DFT results

CsRb<sub>3</sub>Fe<sub>2</sub>O<sub>4</sub> in Amm2, no. 38
functional: r2SCAN+rVV10
remark: doubtful: it includes the strain energy of another functional's geometry
formation energy: -1.30 eV/atom

LaPtAl<sub>3</sub> in I4mm, no. 107, on the lattice of SrPtAl3
functional: TPSS
near-Fermi-level density of states (DOS, window half-width ≈ 0.2 eV): 0.518 states/eV per atom

MgNi2In in P63/mmc
functional: PET-OMat-S (machine-learned potential)
Hill shear modulus: 41.39 GPa
E<sub>Hill</sub>: 109.2 GPa
relative total energy (Fm-3m phase taken as zero): 35.58 meV atom⁻¹
ν<sub>VRH</sub>: 0.320
polycrystalline longitudinal sound velocity: 4.757 km/s
polycrystalline transverse sound velocity: 2.448 km/s

NaKH<sub>2</sub> in R3m, no. 160
functional: MACE-MPA-0+D3(BJ) (machine-learned potential)
lowest optical phonon frequency at Γ (imaginary shown as negative): 68.25 cm⁻¹

Li<sub>2</sub>MnSnSe<sub>4</sub> in I-4, no. 82
functional: PBEsol+U+SOC
magnetization M: 0.00 μB per atom

Mg<sub>4</sub>IrAuSn<sub>2</sub> in P-6m2, no. 187
functional: PET-OMAD-S (machine-learned potential)
lowest optical phonon frequency at Γ (imaginary shown as negative): -34.46 cm⁻¹

Ca<sub>3</sub>Hf<sub>2</sub>O<sub>7</sub> in I4/mmm, no. 139
functional: MGGAC
CBM effective mass: 0.54 m₀

Co<sub>2</sub>Ni<sub>4</sub>Pt<sub>3</sub> in C2/m, no. 12
functional: PBEsol
computed electronic band gap: 0.00 eV

Sr<sub>3</sub>Ag<sub>2</sub>Mg<sub>2</sub>P<sub>4</sub> in P-3m1, no. 164, +2% biaxial strain in the (10-10) plane
functional: LDA
computed smallest direct gap: 0.371 eV

Al<sub>2</sub>GeS in I-42d, no. 122, -0.5% biaxial strain in the (110) plane
functional: r²SCAN
remark: without LO-TO splitting
highest-frequency Γ mode without LO–TO splitting: 402 cm⁻¹

MgTi<sub>2</sub>Pt<sub>2</sub> in Immm, no. 71
functional: r²SCAN
formation energy: -0.75 eV/atom

Mg<sub>2</sub>Zn<sub>3</sub>Te<sub>5</sub> in I-4m2, no. 119
functional: optB86b-vdW
computed smallest direct gap: 1.448 eV

MgV<sub>3</sub>N in Pm-3m, no. 221
functional: r2SCAN+SOC
near-Fermi-level density of states (DOS, window half-width ≈ 0.2 eV): 1.390 states/eV per atom

In2Ga3P4Sb in R3m, -1.6% biaxial strain in the (0001) plane
functional: r²SCAN
lattice strain Δd/d<sub>0</sub> of the (0001) planes: 0.799 %

NbCuAg in P6<sub>3</sub>/mmc, no. 194
functional: r²SCAN
near-Fermi-level density of states (DOS, window half-width ≈ 0.4 eV): 0.337 states/eV per atom
maximum zone-centre vibrational frequency of the computational cell: 238.2 cm⁻¹
formation energy referenced to the P6/mmm phases of NbCu<sub>2</sub> and NbAg<sub>2</sub>: 37.30 meV atom⁻¹

YVSe<sub>4</sub> in I4<sub>1</sub>/a, no. 88
functional: PBEsol
remark: without LO-TO splitting
highest-frequency Γ mode without LO–TO splitting: 344 cm⁻¹